Compound	Theory	Debye sound velocity [km s⁻¹]	Longitudinal sound velocity along the fastest direction [km s⁻¹]	Minimum acoustic velocity v$_{min}$ over all propagation directions [km s⁻¹]	Longitudinal acoustic impedance of the polycrystalline aggregate [MRayl]	Minimum lattice thermal conductivity at 300 K (Cahill model) [W m-1 K-1]
half-Heusler NbCoGe	r2SCAN meta-GGA	4.06	6.47	3.64	52.8	1.06